| crystal | system | method | remark | thermodynamically stable charge state for all Fermi levels in the gap of amorphous Si₃N₄ [e] |
|---|---|---|---|---|
| Si dangling bond (backed by two N and one O) with added Cl near the interface of SiO2 on Si3N4 | depth in a-Si₃N₄ = 0.7 Å, relative to interface 2 | DFT-r2SCAN | one site in one model; shallow levels aren't counted; a lower structure may be missing | 0.00 |